Os(CO)4Cl2 as a crystalline solid, 2 formula units per primitive cell of the C2/c molecular crystal
functional: rev-vdW-DF2
remark: this method missed its lab check on differences between like compounds
zero-point contribution to ΔH_sub: -3.3 kJ mol⁻¹

non-crystalline In-Zn oxide of metal composition In:Zn = 1:3, Zn atom (bonded to 4 O; 3.68 Å from the defect) at an O vacancy (charge +2; the missing O was bonded to 2 In and 1 Zn; nearest metals In at 2.4 Å, In at 2.4 Å, Zn at 2.7 Å, Zn at 3.0 Å and Zn at 3.4 Å)
functional: DFT (r2SCAN)
remark: such values missed their lab check; a learned potential made the glass
C_Q(⁶⁷Zn): -15.7 MHz
asymmetry η_Q of the quadrupole coupling tensor: 0.40

the reaction RhF6* → RhF5* + F* on Rh(111) precovered with 9.9 H per nm², 1.01 nm² cell
functional: rev-vdW-DF2
remark: this method missed its lab check on clean surfaces' barriers
transition-state energy relative to the adsorbed reactant: 0.68 eV

pristine bixbyite Y2O3(111), etch step *Y + *OH + HBr(g) → *Y-Br + H2O(g) (HBr turning OH into H2O; once the site has reacted with 1 HBr), 1.94 nm² slab model
functional: r2SCAN+rVV10
E_HOMO of the reacted slab (E_vac = 0, any gas product removed): -6.10 eV
slab LUMO energy vs. vacuum after reaction, with any gas-phase product removed: -2.58 eV
change in outward dipole moment per cell after the reaction step and removal of any gaseous product, relative to the surface before the step: -0.31 e Å

bare A face of GaAs(111) reconstructed with 2×2 periodicity, reaction AsH3(g) → AsH2* + H* (dissociative adsorption; AsH2 goes to the Ga atom and H to the As atom) at two bonded surface atoms (bare Ga and bare As), lateral cell area of 1.66 nm²
functional: r2SCAN+rVV10
R(As-Ga) in the transition-state geometry, new bond: 2.52 Å
R(H-As) in the transition-state geometry, new bond: 1.77 Å
TS bond length of the As–H bond that is cleaved: 1.84 Å
lower bound on the size of the imaginary frequency along the reaction coordinate at the TS: 761 cm-1

Cl-elimination step SiClN(C(CH3)(NCH3))(CH3)(ad) → SiN(C(CH3)(NCH3))(CH3)(ad) + Cl(ad) on the Co/Si termination of CoSi2(110)
functional: harmonic transition-state theory on r2SCAN+rVV10//rev-vdW-DF2
remark: the same calculation in rev-vdW-DF2 missed its lab check on barriers; the saddle is mainly another motion than the bond's breaking
base-10 logarithm of the forward reaction rate constant in s⁻¹ at 200 °C: 1.7
base-10 logarithm of the forward reaction rate constant in s⁻¹ at 300 °C: 3.6
base-10 logarithm of the forward reaction rate constant in s⁻¹ at 400 °C: 5.0
log10 of the backward rate constant in site⁻¹ s⁻¹ at 300 °C and unit coverages: -1.4

clean Co(0001), Cl atom (in Cl3OW; bonded to W, and to 2 Co of the surface) of reacted WOCl4 (split into Cl3OW (on Co) and Cl (on Co)), adsorbed at an areal density of 1.19/nm²
functional: r2SCAN ΔSCF on r2SCAN+rVV10 geometries
remark: its lab check passed, but had no case like this; other products may be lower
Cl 2p3/2 core-level binding energy relative to E_F (calibrated against one experimental peak): 198.81 eV

anatase TiO2 with 1 Ga for Ti and 1 Cl for O in 16 formula units, lowest arrangement found, stress-free, space group P1
functional: r2SCAN+rVV10
remark: not checked against measurements
smallest unit cell dimension: 3.759 Å
middle value of the three lattice constants: 3.810 Å
length of the longest unit-cell vector: 9.687 Å
formula unit volume V_fu: 34.69 Å3
maximum atomic displacement from ideal positions: 0.60 Å

substitutional Ta on the Ti site in amorphous Ti35Al15N50, averaged over the different sites
functional: PBEsol on r2SCAN geometries
remark: not checked against measurements; a learned potential made the glass
substitution energy relative to bulk Ta and bulk Ti: 1.12 eV

GaAl3P4 (P-43m), Ir on Al's site, an ordered alloy
functional: DD-RSH-CAM
remark: spin-orbit coupling matters here, and is left out; less sure for a partly filled d or f shell
trap level E_t − E_v (+/2+): 0.40 eV
trap depth E_c − E_t (+/2+): 2.06 eV
trap level E_t − E_v (0/+): 0.98 eV
trap depth E_c − E_t (0/+): 1.48 eV
trap level E_t − E_v (−/0): 1.57 eV
trap depth E_c − E_t (−/0): 0.89 eV

aqueous cleavage of the Si-Si bond of SiF-Si at a corner of a ten-atom cage cut from silicon and capped with H, as on a (111) face (a cluster model of silicon) by water (helped by NH3), 3 additional explicit water molecules, 1 M etchant, associative mechanism
functional: ωB97M-V/SMD//B3LYP-D4
remark: this method missed its lab check; the change with temperature is unreliable
Δ‡G at 80 °C (greatest increase from the reactants or any preceding local minimum): 61.0 kJ mol⁻¹
decadic logarithm of the Eyring–Polanyi rate per bond in s⁻¹ at 80 °C with etchant at 1 mol dm⁻³: 3.8

short-circuited Ni(001)/PbZr0.5Ti0.5O3(001)/Ni(001) capacitor with a tetragonal P4mm film, 17 metal-cation planes, (Zr,Ti)O2-ended, ordered alloy, fcc Ni coherently strained to the film, abrupt and single-domain
functional: r2SCAN+rVV10
remark: not checked against measurements; carriers spilled into the film in r2SCAN+rVV10, so barriers and fields reflect a pinned band edge, not the interface
out-of-plane E-field in the film (negative if depolarizing): -5.0 MV/cm

CH3OH(ads) → CH2OH(ads) + H(ads) on Ru(10-15) with 0.6 nm⁻² of preadsorbed para-cymene, 1.69 nm² cell, cymene: p-cymene
functional: RPBE//rev-vdW-DF2
remark: the search may have missed a lower arrangement of the layer
transition-state energy relative to the adsorbed reactant: 0.68 eV
reverse barrier referenced to the products adsorbed separately: 0.98 eV

non-crystalline In-Ga oxide of metal composition In:Ga = 1:1, 13 O atoms (those within 4 Å of the defect) at an O vacancy (charge +2; the missing O was bonded to 3 Ga; nearest metals Ga at 2.2 Å, Ga at 2.2 Å, Ga at 2.8 Å, Ga at 2.9 Å and Ga at 3.5 Å)
functional: DFT (r2SCAN)
remark: not checked against measurements; a learned potential made the glass; without the cell's charged background, about 0.2 eV higher per unit of positive charge
mean O 1s binding energy shift in the initial-state approximation, relative to the same atoms without the defect: 0.19 eV

TS3 (aq.) of HF2⁻/NH4⁺ etching of the Sn-O bond in cluster Sn(OH)3-OSn(OH)3 modelling SnO2, 3 further explicit waters, etchant at 1 mol/L, its parts already together, a path on which the metal first binds the new group; at this point: Sn-O breaks
functional: B3LYP-D4/C-PCM
magnitude of the imaginary frequency ν‡: 94 cm-1

Sn atom dissolved interstitially in amorphous Zr2Al2O7, charge: +2, configurational average over supercells
functional: DFT (r2SCAN)
remark: a learned potential made the glass
Bader charge of tin (Sn) at the beginning of the diffusion hop: 1.46 e
total magnetic moment in the initial state of migration: 0.0 Bohr magnetons
minimum Sn–neighbour separation at the beginning of the migration path: 2.09 Å
distortion energy of the amorphous matrix in the initial state of migration: 4.18 eV

the aqueous cleavage of the Y-O bond of Y(OH)2(H2O)-OY(OH)2(H2O) (a cluster model of Y2O3) by HF, 3 further explicit waters, etchant at 1 mol/L, a path on which the metal first binds the new group
functional: r2SCAN-D4/SMD//B3LYP-D4
remark: this method missed its lab check; includes the metal's uptake of water; the metal may hold too few waters; forms with a further bridge, which can be much lower, were left out
relative Gibbs energy of the post-reaction complex (25 °C, separated reactants as zero): -108.6 kJ mol⁻¹

S at the Cu(111)/W(110) coincidence interface, solute coverage 1 atom per 1.11 nm², 10:8 coincidence cell, 5.3° rotation, W strained -0.3% and -2.3%
functional: DFT-PBEsol
remark: the same calculation in r2SCAN missed its lab check; an idealized interface, with no sites tried inside the W; the conductor would break within itself first
solute-induced change in the work of separation per solute atom in the Rice-Wang model, solute on the W side after fracture (negative = embrittling): -3.09 eV

non-crystalline In-Ga oxide of metal composition In:Ga = 3:1, O atom (bonded to 2 In and 1 Ga; 2.65 Å from the defect) at an O vacancy holding one H (charge +1; as H on metal; the missing O was bonded to 3 In and 1 Ga; nearest metals Ga at 2.0 Å, In at 2.1 Å, In at 2.2 Å, In at 2.4 Å and In at 3.6 Å)
functional: DFT (r2SCAN)
remark: such values missed their lab check; a learned potential made the glass
oxygen-17 quadrupolar coupling C_Q: 5.22 MHz
asymmetry η_Q of the quadrupole coupling tensor: 0.83

reactant complex (RC) for the ligand-exchange reaction NbHCl4 + AlH3 → NbH2Cl3 + AlH2Cl in the gas phase, 2S+1 = 1
functional: PBE0-D3(BJ)//ωB97X-D3(BJ)
remark: not checked against measurements
298 K enthalpy referenced to the isolated reactants: -111.4 kJ mol⁻¹

gaseous Si(OMe)3(dmp), name: (3-dimethylaminopropyl)trimethoxysilane
functional: binary-encounter-Bethe (BEB) theory on G0W0 levels//ωB97X-D3(BJ)
remark: this method missed its lab check
maximum total electron ionization cross section σ_max: 35.1 Å²

ferroelectric lithium metatantalate, P_Ta center
functional: hybrid DFT (HSE06)
nearest-neighbor P-O distance (charge state +4): 1.52 Å
P displacement from the ideal lattice site, charge state +4: 0.70 Å
nearest-neighbor P-O distance (charge state +2): 1.52 Å
P displacement from the ideal lattice site, charge state +2: 0.72 Å
nearest-neighbor P-O distance (charge state 0): 1.53 Å
P displacement from the ideal lattice site, charge state 0: 0.53 Å

ZrB2 (P6/mmm), Fe migration by the interstitial mechanism
functional: optB86b-vdW on r2SCAN geometries
magnetic moment of the iron atom in the minimum-energy configuration: 0.18 Bohr magnetons

bare monoclinic HfO2(001), C atom (in C3H7O; bonded to H, O and 2 C) of reacted iPrOH (split into C3H7O (on Hf) and H (on O)), coverage 0.95 per nm²
functional: r2SCAN ΔSCF on r2SCAN+rVV10 geometries
remark: its lab check passed, but had no case like this; the surface is metastable, as it has a lower form; other products may be lower
C 1s core-level binding energy (CLBE, from the surface's pre-adsorption vacuum level, aligned to one measured peak): 291.80 eV

an O vacancy holding one H in amorphous In-Ga-Sn oxide (In:Ga:Sn = 4:1:1)
functional: DD-PBE0
remark: a learned potential made the glass; not checked against measurements
site-to-site standard deviation of the H incorporation energy into the vacancy from H2 gas, per H, q = 0 (empty) and q = +1 (filled), E_F at the CBM: 0.39 eV
site-to-site standard deviation of the H incorporation energy into the vacancy from H2 gas, per H, q = +2 (empty) and q = +1 (filled), E_F at the CBM: 0.43 eV

cubic ordered In0.25Al0.75P (P-43m, #215), Ni_In center, ordered alloy, elemental reference states for all atomic chemical potentials
functional: rev-vdW-DF2 with HSE06 band edges
remark: not checked against measurements
defect formation energy at mid-gap: 1.44 eV
preferred defect charge q with the electron chemical potential at mid-gap: -1 e

alpha-quartz SiO2 (P3221), N on O's site next to interstitial Li, charge -1, spin 1/2, about C1 symmetry, nucleus: O with 2 Si at 1.61 to 1.63 Å, 3.29 Å from the atom with the most spin
functional: hybrid DFT (HSE06)
remark: this charge is never the stable one
p-orbital spin population in the atom's PAW sphere: 0.008 electrons

zinc monoxide, Al_Zn-Na_Zn pair, charge 0, C1 symmetry, local vibrational mode: the 5th highest of 7, in a phonon gap
functional: DFT (r2SCAN)
remark: its lab check passed, but had no case like this
harmonic vibrational wavenumber: 325 cm-1

α-calcium difluoride, Nb_Ca center
functional: DFT (r2SCAN)
remark: the spin is unsure
m_loc(Nb), q = +1, PAW-sphere projection: 1.61 Bohr magnetons
m_loc(Nb), q = 0, PAW-sphere projection: 0.79 Bohr magnetons

H-terminated Ge(100)-(2×1), one H per dimer atom, etch step (*Ge)2(*GeH)GeBr + Br(g) → (*Ge)2GeBr2 + *GeH• (Br• breaking the Ge-Ge dimer bond), A = 1.28 nm² per surface cell
functional: r2SCAN+rVV10
new Ge–Br bond length in the product: 2.39 Å

rutile germanium(IV) oxide, N_O-N_O pair, charge -1, spin 1/2, about C1 symmetry, nucleus: O with 3 Ge at 1.86 to 2.00 Å, 2.68 Å from the atom with the most spin
functional: DD-PBE0 on HSE06 geometries
isotropic ¹⁷O hyperfine constant A_iso: -3.23 MHz
anisotropic ¹⁷O hyperfine coupling constant b (A∥ = a + 2b): -2.62 MHz
¹⁷O NQCC: 7.89 MHz
Voronoi spin population of the atom: 0.013 electrons

non-crystalline Ga-Zn oxide of metal composition Ga:Zn = 1:1, Ga atom (bonded to 4 O; 3.99 Å from the defect) at an O vacancy holding two H (charge 0; as two H on metals; the missing O was bonded to 2 Ga and 1 Zn; nearest metals Ga at 1.8 Å, Ga at 2.1 Å, Zn at 2.1 Å, Ga at 3.5 Å and Zn at 3.7 Å)
functional: LAK on r2SCAN geometries
remark: such values missed their lab check; a learned potential made the glass
⁷¹Ga quadrupole coupling C_Q (eQV_zz/h): 13.3 MHz